Calculated properties

vdW-DF gives Sc3InAlN5 (Imm2) a mean electron mass of 0.36 m_e. optB86b-vdW predicts that brucite MgH$_2$O$_2$ (P-3m1) has a mean electron mass of 0.44 m_e. PW91 predicts that CdSnO3 (C2/m) has a mean electron mass of 0.21 m_e. PBE+D3(BJ) predicts that AuAlSe2 (Pmn21) has a mean electron mass of 0.42 m_e. DFT-LDA gives MgZn$_2$Al$_2$Si$_3$N$_8$ (Pm) a mean electron mass of 0.42 m_e. PBE+D3(BJ) gives Na3Li3CdBr8 (C2/m) a mean electron mass of 0.39 m_e. DFT (PBEsol) predicts that AlGa$_2$BN$_4$ (Amm2) has a mean electron mass of 0.43 m_e. rev-vdW-DF2 predicts that Sc$_2$Ge$_2$S$_5$ (P-3m1) has a mean electron mass of 0.38 m_e. PBEsol+D3(BJ) predicts that Al4GaInAs6 (C222) (remark: doubtful) has a mean electron mass of 0.15 m_e. r2SCAN meta-GGA predicts that HgGa$_2$Se$_4$ (C2) has a mean electron mass of 0.14 m_e. DFT (PBE) gives Na2TaNbO6 (R3) a mean electron mass of 0.73 m_e. r2SCAN meta-GGA predicts that Mg2CdZnO4 (Amm2) has a mean electron mass of 0.30 m_e. DFT (PBE) gives ScInSi$_2$O$_7$ (C2) a mean electron mass of 0.55 m_e. DFT (PBE) predicts that PtZnO$_2$ (P4/nmm) (remark: doubtful) has a mean electron mass of 0.19 m_e. DFT (PBEsol) predicts that cubic perovskite CsCdBr$_3$ (Pm-3m) has a mean electron mass of 0.14 m_e. DFT (PBEsol) gives LaYTa$_2$O$_8$ (P2) a mean electron mass of 1.63 m_e. DFT (PBEsol) gives HfGeSi2O8 (P21) a mean electron mass of 0.66 m_e. DFT-LDA predicts that CsRbMg$_2$Cl$_6$ (P-6m2) has a mean electron mass of 0.37 m_e. DFT (PBEsol) predicts that MgZnCd$_2$O$_4$ (Cmc2$_1$) has a mean electron mass of 0.13 m_e. WC predicts that TiSiC$_2$ (P3m1) has a mean electron mass of 0.66 m_e. PBE+D3 predicts that In$_3$GaSe$_4$ (Pm) has a mean electron mass of 0.07 m_e. PBE+D3 gives a sheet of Al2SeS (P63mc) (3 layers) a mean electron mass of 0.50 m_e. DFT (PBE) gives YInGeSiO$_7$ (P1) a mean electron mass of 0.40 m_e. rev-vdW-DF2 predicts that a 2D sheet of GeTiO$_3$ (R-3) (1-layer) (remark: doubtful) has a mean electron mass of 3.75 m_e. DFT (PBE) gives SrGeMoO6 (P312) a mean electron mass of 0.81 m_e. rVV10 predicts that a sheet of In2SeS (P63mc) (3 layers) has a mean electron mass of 0.16 m_e. DFT (PBE) predicts that Ti$_4$Co$_4$SbAs$_3$ (P-43m) has a mean electron mass of 3.03 m_e. PBE+D3(BJ) predicts that In$_3$Se$_2$S (Cm) has a mean electron mass of 0.09 m_e. DFT (PBEsol) predicts that YLu$_3$O$_3$S$_3$ (Pm) has a mean electron mass of 0.70 m_e. PBE+D3(BJ) predicts that a 2D sheet of Sn$_3$GeSSe$_7$ (Pm) (2-layer stack) (remark: doubtful) has a mean electron mass of 0.32 m_e. DFT-LDA gives a 2D sheet of Mo$_2$S$_3$Se a mean electron mass of 0.45 m_e. revTPSS gives YAl$_2$InN$_4$ (Cmmm) a mean electron mass of 0.15 m_e.